Computed values

When Al substituting for Si in ThRh2Si2 [I4/mmm] (1 in 10) is calculated with r2SCAN+rVV10, the density of electronic states g(E) within roughly 0.4 eV on either side of the Fermi level is 0.494 states/eV per atom.

When O substituting for N in Ti2CN [C2/m] (12.5% O) is calculated with PBEsol, the density of electronic states g(E) within roughly 0.4 eV on either side of the Fermi level is 0.323 states/eV per atom.